r2SCAN gives CeHf2O6 (Pca21) a total magnetic moment per atom of 0.00 μB per atom.
r2SCAN+D4 gives Hg₂Br (C2/m) a DOS effective mass of electrons m_de of 0.49 m0, a minimum CB to CB+1 separation ΔE_min around the CBM of 2.04 eV, an electron effective mass in the lightest direction of 0.06 m0, a m*_e along the heaviest axis of 1.56 m0, an interband spacing to the next-higher band at the electron band edge of 2.15 eV and a hole DOS mass of 0.70 m0.